Simulation summary

With PET-OMat-S (machine-learned potential), we obtain for GdRhP (gadolinium rhodium phosphide) in #109 a bulk elastic modulus of 119 GPa. With MACE-MPA-0 (machine-learned potential), we obtain for CuSbSe in Pmn21 a bulk elastic modulus of 59 GPa.